Computed values

[r2SCAN+rVV10] TiN(100) surface without adsorbates, reaction Ta(NMe2)5 → Ta(NMe2)4* + NMe2* (dissociative adsorption), in-plane supercell area 1.16 nm² (remark: not checked against measurements): E_ads of the unreacted molecule (negative = bound) = -1.99 eV, reaction energy at the most stable site found, from separated reactants to product = -2.81 eV
[RPBE//rev-vdW-DF2] decomposition of SiIOC(CH3)(CHC(CH3)(O))* into SiOC(CH3)(CHC(CH3)(O))* and I* on the Ni/Si termination of NiSi(010) (b < a < c axis convention) (remark: not checked against measurements): reaction energy with each species adsorbed separately = -0.13 eV
[hybrid DFT (HSE06)] O vacancy with Mg in place of Hf beside it near the interface of monoclinic HfO2(001) on amorphous SiO2, interface 1, 0.7 Å deep in the monoclinic HfO2 (remark: one site in one model): M_tot (spin) for charge state 0 = 0.00 μB
[RPBE on r2SCAN geometries] RuSi (Pm-3m), Mn migration by the vacancy mechanism, on Si's site, paired with a vacancy of Si (remark: not checked against measurements; may not be converged with the cell's size): solute–vacancy binding energy (positive = attractive) = -0.05 eV
[DD-r2SCAN] bixbyite In2O3, N_O–Si_In, lowest-energy configuration for each charge state (remark: the supercell may bias an open shell's anisotropy; not checked against measurements): lower bound over defect orientations of the formation energy change per unit tensile biaxial strain in the (001) plane, charge +3, Fermi level at VBM = -68 meV/%, upper bound over defect orientations of the formation energy change per unit tensile biaxial strain in the (001) plane, charge +3, Fermi level at VBM = 121 meV/%, lowest slope of formation energy vs. tensile strain among defect orientations, uniaxial stress along [110], charge +3, Fermi level at the valence band maximum = -67 meV/%, maximum strain derivative of the defect formation energy over orientations, uniaxial tension along [110], charge state +3, Fermi level at the VBM = 74 meV/%
[r2SCAN+rVV10] bare tetragonal W2N(001), of the β-Mo2N type, etch step *NH + HCl(g) → Cl (on 2 W) + *NH-H (HCl splitting its H-Cl bond; once the site has reacted with 1 HCl), 1.46 nm² slab cell (remark: the product is barely a minimum; the reference surface relaxed to a lower form; the surface is metastable, as it has a lower form): ZPE correction to the reaction energy (separated reactants → product) = 0.12 eV
[PBEsol (partly with r2SCAN force constants) + T-matrix and Boltzmann transport] 4H-SiC, point defect Ag_Si, 4H polytype, hexagonal Si site, charge state -1, 2 unpaired electrons, free-carrier scattering neglected, defect concentration 1×10²⁰ cm⁻³, T = 300 K, RTA (remark: the same calculation in r2SCAN missed its lab check on dopants that give free carriers; the defect's scattering is probably a little low; leaves out scattering by the defect's spin or reorientation; may not be converged in the phonon mesh; rough, as its electronic state depends on the k-points; the force constants are rough; sensitive to a small gap between the defect's levels): frequency at which the cumulative κL reaches 50% of its total = 2.0 THz, phonon mean free path Λ corresponding to a normalized cumulative thermal conductivity of 50% = 700 nm
[r2SCAN+rVV10] clean (111)-oriented Cu2O surface, O atom (bonded to H and C; donating 2 H bonds to O) of intact adsorbed acetylacetone (enol), adsorbate coverage of 0.81 per nm² (remark: another termination may be more stable; the surface is metastable, as it has a lower form; includes a rearrangement of the slab): bond length d(O-H) = 1.00 Å, bond length d(O-C) = 1.31 Å, minimum d(H···A) for hydrogen bonds donated to O = 1.73 Å, vertical offset Δz from the highest non-H atom of the pre-adsorption surface = 2.5 Å
[r2SCAN+rVV10] W(CO)6/a-HfO2 (6.7 F nm⁻²), undissociated, 0.84 molecules/nm² (remark: one small patch, and a learned potential made the glass; the surface is metastable, as it has a lower form): net charge of the adsorbed species by Bader partitioning = 0.05 e, adsorption-induced vacuum level shift = -0.64 eV
[ωB97M-V/SMD//B3LYP-D4] aqueous cleavage of the Si-H bond of SiH(NH2)2-H (a cluster model of hydrogen-rich nitride or polysilazane) by F⁻, associative attack at 1 molar etchant, with 3 more water molecules included explicitly (remark: this method missed its lab check): maximum Gibbs energy rise from the reactants or any minimum to a later transition state at 25 °C = 88.9 kJ mol⁻¹, per-bond log10 TST rate (rate in s⁻¹) for 1 M etchant at T = 25 °C = -2.8, log_10 of the per-bond second-order Eyring rate constant (M⁻¹ s⁻¹) at 25 °C in the dilute limit = -2.8
[hybrid DFT (HSE06)] GaN, point defect Ag_Ga, charge -1, spin 1/2, about C3v symmetry, nucleus: N with 3 Ga at 1.92 to 1.93 Å and 1 Ag at 2.14 Å, with the most spin: isotropic hyperfine parameter A_iso of ¹⁴N = 32.0 MHz, ¹⁴N dipolar HFCC A_dip (A∥ = A_iso + 2A_dip) = 20.1 MHz, e²Qq/h (¹⁴N) = 2.22 MHz, η_EFG = 0.00, ∫(ρ↑ − ρ↓) dV over the atom's Voronoi cell = 0.403 electrons, s-orbital spin population in the atom's PAW sphere = 0.016 electrons
[hybrid DFT (HSE06)] Ga vacancy near the interface of Si3N4 on polar Al0.25Ga0.75N, depth 3.2 Å into Al0.25Ga0.75N from interface 1 (metal-face Al0.25Ga0.75N(0001)/Si3N4 interface), bonded to 4 N (remark: one site in one model; the defect moves or rebonds away from this site; this method missed its lab check): Fermi contact coupling of 14N at the atom carrying the most spin, charge state +4 = 31.4 MHz
[ωB97X-D3(BJ)] prereaction complex for gas-phase formation of Si(OH)4 and CH4 from Si(CH3)(OH)3 and H2O by protonolysis, spin singlet: ΔS with respect to the free reactants at 298 K and 1 bar = -138.0 J/(mol K), sum of Hirshfeld atomic charges Σq over the fragment from reactant 1 = -0.02 e
[r2SCAN+rVV10 on rescaled rev-vdW-DF2 geometries] subsurface chlorine occupying an interstitial position in Si-terminated TaSi2(10-12), Cl: 1.0 at./nm², strongest-binding site ≤ 2.15 Å deep (remark: the same calculation in rev-vdW-DF2 missed its lab check on pure metals; a host atom moved far off its site; metastable, as a structure with a displaced host atom lies over 1 eV lower; reference state: a host atom moved far off its site): energy relative to adsorbed Cl = 7.05 eV
[harmonic transition-state theory on optB88-vdW//rev-vdW-DF2] the reaction N2H4* → 2 NH2* on Ru(10-15) precovered with 5.9 C2H5 per nm², 1.35 nm² cell (remark: the same calculation in rev-vdW-DF2 missed its lab check on clean surfaces' barriers; the layer has a lower arrangement that the search missed; the layer rearranges into a higher form than its reference, and a lower one may exist; the search may have missed a lower arrangement of the layer; any barrier to entering the layer is left out): log10 of the reactive sticking coefficient at 300 °C, neglecting site blocking by the layer = -0.2
[DD-r2SCAN] 2H-WSe2, point defect Va_W, total magnetic moment 3 μB for q = -1 and 2 μB for q = -2 (remark: the spin is unsure; an unsure charge correction): mass-weighted displacement ΔQ between charge states -1 and -2 = 3.84 amu^½ Å, ΔR_max between charge states -1 and -2 = 0.18 Å